First-principles data

At the DFT-HSE06 level, barium selenate (I4$_1$/amd, #141) shows a calculated band-gap energy of 5.95 eV.

At the OFR2 level, vanadium monoboride (Pnma, #62) shows a calculated band-gap energy of 0.00 eV. In the lab, VB (Cmcm) shows a band gap of 0 eV (metallic, no gap).

At the DFT-HSE06 level, Ca8SeSTe6 (Pmm2) shows a calculated band-gap energy of 2.96 eV.

At the DFT-PBEsol level, CrB-type tantalum monoboride ([100], [010] shear strain component = +3%) shows a calculated band-gap energy of 0.00 eV. Measurements on unstrained TaB (Cmcm) find a band gap of 0 eV (a metal, no gap).

At the RS-DDH level, CS$_{14}$ (R$\bar{3}$m, #166) shows a calculated band-gap energy of 4.45 eV.

At the TPSSh level, Rb$_4$RuO$_4$ (C2/m, #12) ([100], [010] shear strain component = +3.38%) shows a calculated band-gap energy of 1.40 eV.

According to r2SCAN+rVV10+SOC, EuGe2-type barium disilicide ((10$\bar{1}$0)-plane biaxial strain: -0.75%) has a calculated band-gap energy of 0.00 eV. Experimentally, unstrained BaSi2 (Pnma) has a band gap of 1.3 eV.

According to DD-r2SCANH, M-fergusonite lutetium niobate (uniaxially strained by +0.8% along [100]) has a calculated band-gap energy of 6.07 eV.